compound  symmetry  case  functional  remark  result
Cd1 Ga2 O6 Si1  P$\bar{3}$m1  -  DD-PBE0  -  calculated largest spacing between adjacent energy levels near the Fermi level 2.963 eV; calculated HOMO-LUMO gap 2.963 eV
Si5 Sn1  Cmc2$_{1}$  neutral interstitial Li (Li$_{\mathrm{i}}$), 36-atom cell, Sn-rich  WC  doubtful: it includes the strain energy of another functional's geometry  formation energy -0.3 eV
Al4 Cu1 Rh5  P4/mmm  neutral antisite Cu on the Rh sublattice (Cu$_{\mathrm{Rh}}$) (next to 4 Al and 4 Cu), 40-atom cell  vdW-DF2  -  electronic density of states near the Fermi level (within about 0.4 eV) 0.291 states/eV per atom
Ti4Nb4Ir  I4/mmm  -  DFT (r2SCAN)  -  electronic density of states near the Fermi level (within about 0.2 eV) 1.369 states/eV per atom